Formula	Space group	Case	Functional	Remark	Result
CCHCH2CCCH2CH2CHO + O → CCHCH2CCCH2CH2CO + OH reaction with all species adsorbed on Ru(0001)	-	-	optB88-vdW//rev-vdW-DF2	not checked against measurements	reaction energy with each species adsorbed separately 0.25 eV
h-boron nitride	P63/mmc	B-on-N antisite (B_N), at the measured lattice, charge 0	r2SCAN	such values missed their lab check	N 1s binding-energy shift from the defect-free crystal in the initial-state approximation (average of 6 atoms 2.6 Å from the defect center) -0.15 eV; N 1s binding-energy shift from the defect-free crystal in the initial-state approximation (average of 2 atoms 3.3 Å from the defect center) 0.13 eV
the gas-phase reaction Si(NMe2)3(NEtMe) → Si(NMe2)2(NEtMe) + NMe2	-	-	a collision-limit estimate on ωB97M(2)//PBE0-D3(BJ)	not checked against measurements	log10 of an upper bound on the high-pressure rate constant in s⁻¹ at 200 °C -25.4; log10 of an upper bound on the high-pressure rate constant in s⁻¹ at 300 °C -17.4; log10 of an upper bound on the high-pressure rate constant in s⁻¹ at 400 °C -11.7
cadmium monosulfide	P63mc	deformation-type intrinsic stacking fault (I2) on (0001)	PBEsol on r2SCAN geometries	-	change in electron potential energy across the fault in the direction of the cation face -0.068 eV
BBB adsorbed on Al-terminated γ-TiAl(110)	-	-	rev-vdW-DF2	-	closest B(ads)–Al(surf) contact 2.14 angstrom; closest B(ads)–Ti(surf) contact 2.18 angstrom; d(B–B) in the adsorbate 1.58 angstrom
bare W(110)	-	N atom (bonded to 3 C, and to W of the surface) of intact adsorbed NMe3, coverage 0.88 per nm²	r2SCAN ΔSCF on r2SCAN+rVV10 geometries	its lab check passed, but had no case like this	binding energy Eb of the nitrogen 1s level with respect to the Fermi energy after calibration to one experimental line 400.32 eV
Sn(NMe2)4 adsorbed on bare NiSi(010), in the setting Pnma, whose b is the shortest axis	-	coverage 0.44 per nm², reacted: split into SnC6H18N3 (on Ni and Si) and C2H6N (on Si), 1 Sn-N bond opened	rev-vdW-DF2	not checked against measurements; the thin slab distorts; the surface is metastable, as it has a lower form; other products may be lower	adsorption energy with surface reaction, referenced to the gas-phase molecule (exothermic negative) -5.20 eV
unsupported 3-cation-layer (001) slab cleaved from ferroelectric o-ZrO2 (Pca21)	-	polar axis c, with 2 H2O taken up on each face and 1 × (H⁺ taken off on the positive face and H⁺ added on the negative face) per 27 Å² cell	HSE06 on r2SCAN+rVV10 geometries	not checked against measurements; sensitive to the arrangement of H	vacuum-level shift on going from the negatively to the positively polarised face 0.38 eV